Al<sub>5</sub>Ag<sub>3</sub> (No. 10), neutral Al self-interstitial, cell size N<sub>atoms</sub> = 32 by rev-vdW-DF2 → N(E) within ~0.4 eV of E<sub>F</sub> 0.295 states/eV per atom
ZnNb<sub>4</sub>C<sub>2</sub>P (No. 187) by HSE12 → N(E) within ~0.4 eV of E<sub>F</sub> 0.224 states/eV per atom
Zr5Pb3 (P63/mcm), Hf substituting for Zr (8-fold site), 10% Hf by DFT-PBEsol → N(E) within ~0.4 eV of E<sub>F</sub> 0.718 states/eV per atom
AuSr<sub>6</sub>Ba<sub>2</sub> (No. 225), neutral Ba self-interstitial, cell size N<sub>atoms</sub> = 36 by DFT-HSE06 → N(E) within ~0.4 eV of E<sub>F</sub> 0.986 states/eV per atom
Sc<sub>2</sub>SbTe (No. 166), Zr-for-Sc substitution, substituted fraction x = 1/14 by DFT-HSE06 → N(E) within ~0.4 eV of E<sub>F</sub> 0.399 states/eV per atom
Sr5Pd2Sn (Fmmm), Bi substituting for Sn, 1 in 4 by DFT-r2SCAN → N(E) within ~0.4 eV of E<sub>F</sub> 0.587 states/eV per atom
Rh2CuGe (Fm-3m), neutral Cu-on-Ge antisite, 32-atom cell by DFT-PBEsol → N(E) within ~0.4 eV of E<sub>F</sub> 0.676 states/eV per atom
Ti<sub>4</sub>C<sub>2</sub>PSe (No. 187), neutral P-on-Se antisite, cell size N<sub>atoms</sub> = 32 by DFT (LDA) → N(E) within ~0.4 eV of E<sub>F</sub> 0.471 states/eV per atom
V<sub>2</sub>NiSe<sub>6</sub> (No. 12), Ti-for-vanadium substitution, substituted fraction x = 1/6 by HSE06+D3(BJ) → N(E) within ~0.4 eV of E<sub>F</sub> 0.162 states/eV per atom
GaPt<sub>2</sub>Mg (No. 194) by DFT-PBEsol → N(E) within ~0.4 eV of E<sub>F</sub> 0.395 states/eV per atom
CoIrRu (No. 107), Pd-for-Ru substitution, substituted fraction x = 1/9 by DFT-HSE06 (remark: doubtful: the cells may be in different spin or electronic states, so their differences needn't come from the stated change) → N(E) within ~0.4 eV of E<sub>F</sub> 0.616 states/eV per atom, spin polarization near E<sub>F</sub> 0.36 %, net spin magnetic moment per cell 21.3 μB
GaBa<sub>4</sub>Ge<sub>7</sub> (No. 187) by WC → N(E) within ~0.4 eV of E<sub>F</sub> 0.528 states/eV per atom